CaAg2Ga (R-3m) was studied in r²SCAN, where its electric field gradient V_zz at Ga equals 7.63 ×10²¹ V/m², its asymmetry parameter of the electric field gradient at Ga equals 0.00, its Ga quadrupolar coupling constant C_Q (absolute value) equals 31.5 MHz and its position of the highest-frequency peak in the gallium NQR spectrum equals 15.8 MHz.
Cs2SrBrCl3 (Immm) was studied in r2SCAN+rVV10, where its Sr–Cl nearest-neighbor distance equals 2.80 Å, its Sr–Br nearest-neighbor distance equals 2.92 Å and its Cs–Cl nearest-neighbor distance equals 3.34 Å.